[GGA-PBEsol] rock-salt InN (space group Fm-3m), (110) surface, 8.2 Å film: WF = 4.49 eV
[BLYP] Al3BN4 (space group P-43m), Co_B, 1-in-4 replacement (remark: doubtful): net μ_spin per cell = 4 Bohr magnetons
[PBE+D3(BJ)] 1T-HfS2, 2D form, 3L: EA = 5.21 eV
[r²SCAN] Si5Sn(010) surface (space group Imm2), 17.8 Å film with H-terminated surfaces: ionization potential = 4.37 eV
[PBE+D3] Al5PAs4 (space group R3m), (11-20) surface, 4.0 Å film: ionization potential = 5.61 eV
[r²SCAN] Li7Pb2 (space group Cmmm), neutral Li_Pb (next to 13 Li and 1 Pb), supercell size: 36 atoms, chemical potential limit: Pb-rich: formation energy E_f = 1.87 eV
[r²SCAN] O13Pb4Sb2Ti2 (space group Imm2), neutral V_Sb, 42-atom cell, μ_i = μ_i(pure element) (remark: doubtful: it includes the strain energy of another functional's geometry): formation energy E_f = 11.41 eV
[GGA-PBE] BaSn (space group Cmcm), (100) surface, 8.1 Å film: E_surf = 0.68 J m⁻²
[GGA-PBE] CoNi2Si6 (space group P-3m1), Cu_Ni, Cu doping level: 25%: length of lattice vector a = 3.847 Å, unit-cell edge length c = 9.404 Å, average distance from the impurity site to the 8 nearest atoms = 2.411 Å, per-atom volume change ΔV/V_0 = 2.120 %
[r²SCAN] GeSi3Ti4 (space group Fmmm), As_Si (next to 2 Ge, 2 Si and 8 Ti), As doping level: 16.7%: length of lattice vector a = 7.276 Å, b-axis length = 7.369 Å, unit-cell edge length c = 9.114 Å, average distance from the impurity site to the 12 nearest atoms = 2.868 Å, per-atom volume change ΔV/V_0 = 3.233 %
[GGA-PBE] B2 RhAl (space group Pm-3m), (110) surface, 12.7 Å film: WF = 4.89 eV
[PBE0] CdTe2Zn (space group P-4m2): computed width of the largest electronic gap close to E_F = 2.459 eV, computed occupied-unoccupied gap = 2.459 eV
[GGA-PBE] Ge3Si2Sn (space group P3m1), Ga_Sn, 1-in-4 replacement (remark: doubtful: it includes the strain energy of another functional's geometry): substitution energy = -0.50 eV
[r²SCAN] HfS6Se2Sn3, 2D form: formation energy per atom = -0.74 eV atom⁻¹
[GGA-PBE] Cd3Hg3SSe2Te3 (space group Cm): V/N = 33.0 Å³/atom
[r²SCAN] Ti3MoN2 (space group Imm2), (010) surface, 6.2 Å film: average distance from each atom to its closest neighbor = 2.014 Å, extent of the slab's atomic coordinates along the surface normal = 4.401 Å, shortest interatomic distance d_min = 1.944 Å